First-principles data

| Crystal | Space group | Method | Remark | Alloy formation enthalpy from the R-3 parent compounds Au5CuSn6 and Ag5CuSn6 [meV per atom] |
|---|---|---|---|---|
| Ag3Au2CuSn6 | R-3 | RPBE | doubtful: it includes the strain energy of another functional's geometry | -16.58 |